DFT results

compound; theory; energy referenced to the starting point [eV]
HfO2: the (−111) surface of monoclinic HfO2 with 1 N, 1 O and 2 H added, structure 4d0846; r²SCAN; -5.21
Si: the Si(001) surface with 3 Al and 1 O added, structure a3e9b5; PBEsol; -0.57
SiO2: α-quartz with 1 N and 1 O added, in charge state −2, structure 560f75; PBEsol; -0.57
SiC: 4H-SiC with 1 B, 2 C and 1 N added, and 1 Si removed, in charge state +1, structure 82ad40; PBEsol; -3.33
Al2O3: the α-Al2O3(0001) surface with 2 Cl and 2 H added, and 1 O removed, structure 5be024; PBEsol; -0.95
TiN: the TiN(001) surface with 3 Al added and 1 N removed, structure dfc52c; r²SCAN; 0.34
ZrO2: monoclinic ZrO2 with 2 H added, structure e1e143; PBEsol; -1.17
Cu: the Cu(111) surface with 2 Cu and 1 Si added, structure 75486d; PBEsol; -0.25